First-principles data

HSE06+D3 run on laughing gas (space group No. 62) (remark: without LO-TO splitting) finished: highest optical phonon frequency at Γ = 2499 cm-1